First-principles data

| formula | space group | theory | volume [Å³/atom] |
|---|---|---|---|
| BiMg2CrO6 | Cmcm | r2SCAN+U | 13 |
| C24H30Cl2N2O6 | P-1 | r2SCAN+rVV10 | 9 |
| Ir5In3 | Cmmm | r2SCAN meta-GGA | 16 |
| HfCoPtZn | F-43m | r2SCAN meta-GGA | 15 |
| Rb4LaCe3Te8 | R-3m | r2SCAN+rVV10 | 40 |
| CaY3Cu4 | R-3m | r2SCAN meta-GGA | 21 |
| RbAgNpTe3 | Cmcm | r2SCAN+rVV10 | 34 |
| WCr | Pm-3m | r2SCAN meta-GGA | 14 |
| Ag5Au4Sn | C2/m | r2SCAN meta-GGA | 18 |
| Mg15Mn | P-6m2 | r2SCAN meta-GGA | 22 |
| TbErW2N6 | C2/c | r2SCAN meta-GGA | 15 |
| Rb(H2SO4)(HSO4) | P21/c | r2SCAN meta-GGA | 13 |
| Ti5CuSb3 | P63/mcm | r2SCAN meta-GGA | 17 |
| YPu4O10 | I4/m | r2SCAN meta-GGA | 13 |
| TiNiPt2 | I4/mmm | r2SCAN meta-GGA | 14 |
| Tl4AgNp3S8 | R-3m | r2SCAN+rVV10 | 26 |